Computed values

At the rev-vdW-DF2//r2SCAN+rVV10 level, BuSH adsorbed on a free monolayer of MoS2 (molecularly adsorbed at 0.72 per nm²) (remark: not checked against measurements) shows an adsorption energy E_ads (negative = exothermic) of -0.48 eV. At the optB88-vdW//rev-vdW-DF2 level, Ru(0001) slab with adsorbed atomic Cl (remark: the same calculation in rev-vdW-DF2 missed its lab check) shows an E_ads (negative if bound) of -3.94 eV and a formation energy referenced to gas-phase HCl and H₂ of -1.73 eV. According to ωB97M-V//r2SCAN+rVV10, Ti(NMe2)4 adsorbed on AlN(0001), with NH2 on three in four of the top Al atoms and NH3 on the rest (molecularly adsorbed at 1.00 per nm²) (remark: not checked against measurements; the slab has an unscreened polarization field) has an adsorption energy E_ads (negative = exothermic) of -0.80 eV. At the rev-vdW-DF2//r2SCAN+rVV10 level, 1,2,4-triazole adsorbed on amorphous Si3N4 with 4.3 NH2 and 4.3 NH per nm² (molecularly adsorbed at 0.86 per nm²) (remark: not checked against measurements; one small patch, and a learned potential made the glass; the surface is metastable, as it has a lower form) shows an adsorption energy E_ads (negative = exothermic) of -1.02 eV. At the RPA+rSE@PBEsol//r2SCAN+rVV10 level, CH₄ on hydroxylated monoclinic HfO₂(1̄11) with 2.3 terminal and 2.3 bridging OH per nm² (molecularly adsorbed at 0.76 per nm²) (remark: not checked against measurements) shows an adsorption energy E_ads (negative = exothermic) of -0.27 eV. At the RPA@PBEsol//r2SCAN+rVV10 level, RuCp2 adsorbed on Si(100)-(2×1), with one H on each dimer atom (molecularly adsorbed at 0.85 per nm²) (remark: not checked against measurements) shows an adsorption energy E_ads (negative = exothermic) of -0.43 eV. According to HSE06-D3//r2SCAN+rVV10, Co2(CO)8 adsorbed on α-cristobalite SiO2(101) with 4.9 single silanols per nm² (coverage 0.61 per nm², intact) (remark: the same calculation in r2SCAN+rVV10 missed its lab check) has an adsorption energy E_ads (negative = exothermic) of -0.70 eV. At the optB88-vdW//rev-vdW-DF2 level, C₆H₆ on the (111) surface of molybdenum (remark: the same calculation in rev-vdW-DF2 missed its lab check) shows an E_ads (negative if bound) of -1.79 eV and a formation energy referenced to gas-phase CH₄ and H₂ of 4.49 eV. According to ωB97M-V//r2SCAN+rVV10, HCl adsorbed on hydroxylated hexagonal La2O3(0001), with 10.0 OH per nm² (coverage 0.83 per nm², intact) (remark: not checked against measurements; one of several forms of this termination; the surface is metastable, as it has a lower form; at best metastable, as a reacted form is lower in r2SCAN+rVV10) has an adsorption energy E_ads (negative = exothermic) of -0.17 eV. According to HSE06-D3//r2SCAN+rVV10, Hf(OMe)4 adsorbed on 4H-SiC(0001), with one OH on each top Si atom (molecularly adsorbed at 1.02 per nm²) (remark: not checked against measurements; an idealized termination; counts from the monomer, though the vapour can be largely dimers) has an adsorption energy E_ads (negative = exothermic) of -1.69 eV. At the rev-vdW-DF2 level, HF on clean Ir(111) (molecularly adsorbed at 0.98 per nm²) (remark: the same calculation in r2SCAN+rVV10 missed its lab check) shows an adsorption energy E_ads (negative = exothermic) of -0.17 eV. At the r2SCAN+rVV10 level, WCl5 adsorbed on bare amorphous InGaZnO4 (coverage 0.86 per nm², intact) (remark: not checked against measurements; partly dissociated, with a bond stretched by over 18%; one small patch, and a learned potential made the glass; a bond of the surface opens) shows an adsorption energy E_ads (negative = exothermic) of -3.96 eV. At the optB88-vdW//rev-vdW-DF2 level, CH₃NHCH₂CH₂N(CH₃)CH₃ on Ni/Si-terminated NiSi(111) (remark: the same calculation in rev-vdW-DF2 missed its lab check) shows an E_ads (negative if bound) of -1.89 eV and an E_f [CH₄(g)/NH₃(g)/H₂(g) reference] of 3.07 eV. According to rev-vdW-DF2, adsorbed Al(N(CH₃)₂)Cl₂ on the mixed Al–Co-terminated (110) facet of CoAl (remark: this method missed its lab check; some starts fell apart, so it may be short-lived) has an E_ads (negative if bound) of -2.32 eV and an E_form (ref. Al(s), CH₄(g), NH₃(g), HCl(g), H₂(g)) of -2.86 eV. According to vdW-DF2, GaMe adsorbed on bare Cu(111) (molecularly adsorbed at 1.14 per nm²) (remark: the same calculation in r2SCAN+rVV10 missed its lab check) has an adsorption energy E_ads (negative = exothermic) of -1.51 eV. At the rev-vdW-DF2 level, trifluoroacetylacetone (enol) adsorbed on bare CoSi2(111), ending in a Si-Co-Si trilayer (molecularly adsorbed at 0.91 per nm²) (remark: not checked against measurements; distant slab atoms move, so it may depend on the cell's size) shows an adsorption energy E_ads (negative = exothermic) of -1.29 eV. According to HSE06-D3//r2SCAN+rVV10, HfCp(NMe2)3 adsorbed on bare monoclinic ZrO2(-111) (coverage 0.75 per nm², intact) (remark: not checked against measurements) has an adsorption energy E_ads (negative = exothermic) of -2.97 eV. According to RPBE-D3//r2SCAN+rVV10, HfCp2Cl2 adsorbed on diamond(100)-(2×1), with one H on each dimer atom (molecularly adsorbed at 0.99 per nm²) (remark: not checked against measurements) has an adsorption energy E_ads (negative = exothermic) of -0.61 eV. At the r2SCAN+rVV10 level, ZrCp(NMe2)3 adsorbed on Ge(100)-(2×1), with one Cl on each dimer atom (molecularly adsorbed at 0.78 per nm²) (remark: not checked against measurements; the gap nearly closes, so it's sensitive to the cell and method; at best metastable, as a reacted form is lower in r2SCAN+rVV10) shows an adsorption energy E_ads (negative = exothermic) of -0.67 eV. According to RPBE//rev-vdW-DF2, Ir(acac)(CO)2 adsorbed on Si-terminated IrSi(011) (axes b < a < c) precovered with 6.4 Cl per nm² (1.57 nm² cell, acac: acetylacetonate) (remark: the same calculation in rev-vdW-DF2 missed its lab check on clean surfaces; the surface itself rearranges; the layer rearranges into a higher form than its reference, and a lower one may exist) has an E_ads (negative if bound) of 1.80 eV and an adsorption energy relative to that on the clean surface (positive = destabilized) of 2.47 eV. At the RPA@PBEsol//r2SCAN+rVV10 level, AlMe3 adsorbed on hydroxylated α-Al2O3(0001), with 15.3 bridging OH per nm² (molecularly adsorbed at 0.73 per nm²) (remark: not checked against measurements; counts from the monomer, though the vapour can be largely dimers) shows an adsorption energy E_ads (negative = exothermic) of -1.37 eV. According to RPBE-D3//r2SCAN+rVV10, EtOH adsorbed on fluorinated anatase TiO2(101), with 5.2 terminal F and 5.2 bridging F per nm² (coverage 0.86 per nm², intact) (remark: not checked against measurements) has an adsorption energy E_ads (negative = exothermic) of -0.42 eV. At the rev-vdW-DF2 level, AlH₂(hfac) on Rh(111) (hfac: hexafluoroacetylacetonate) (remark: this method missed its lab check; some starts fell apart, so it may be short-lived) shows an E_ads (negative if bound) of -3.08 eV and an E_form (ref. Al(s), H₂O(g), CH₄(g), HF(g), H₂(g)) of 5.71 eV. At the r2SCAN+rVV10 level, HCOOH adsorbed on bare monoclinic WO3(001) (coverage 0.92 per nm², intact) shows an adsorption energy E_ads (negative = exothermic) of -1.28 eV. According to optB88-vdW//rev-vdW-DF2, AlBr2Cl adsorbed on Al/Sc-terminated Al3Sc(111) (remark: the same calculation in rev-vdW-DF2 missed its lab check) has an E_ads (negative if bound) of -2.03 eV and a ΔE_form (ref. Al(s), HBr(g), HCl(g), H₂(g)) of -5.30 eV. According to rev-vdW-DF2, CO adsorbed on Al-terminated RuAl(100) precovered with 5.6 I per nm² (1.07 nm² cell) (remark: this method missed its lab check on clean surfaces; the surface itself rearranges) has an E_ads (negative if bound) of -1.03 eV and an adsorption energy relative to that on the clean surface (positive = destabilized) of -0.18 eV.